Simulation summary

Calculations on gold-197 Mössbauer spectra of orthorhombic Rb$_2$AuBr (Cmcm) with r2SCAN+rVV10 yield a quadrupole splitting (Au) of 2.07 mm/s, a field gradient Vzz (Au) of 19.2 ×10²¹ V/m² and a field gradient's asymmetry (Au) of 0.29. Calculations on the 193Ir Mössbauer spectrum of Zr10IrSb5 (I422) with r2SCAN yield a quadrupole splitting (Ir) of 3.07 mm/s, a field gradient Vzz (Ir) of 19.9 ×10²¹ V/m² and a field gradient's asymmetry (Ir) of 0.00.